First-principles data

formula, symmetry, system, method, remark, "on-site magnetic moment of Re in the +2 charge state, integrated over the PAW sphere [μ_B]", "on-site magnetic moment of Re in the +1 charge state, integrated over the PAW sphere [μ_B]", "on-site magnetic moment of Re in the -1 charge state, integrated over the PAW sphere [μ_B]"
Al7BN8, "Cm, monoclinic", "rhenium-for-aluminum substitution, alloy with ordered site occupancy, 4b crystallographic site with 4 adjacent nitrogen atoms, 1.90 Å away on average", DFT-r2SCAN, the spin is unsure, 1.49, 0.80, 2.12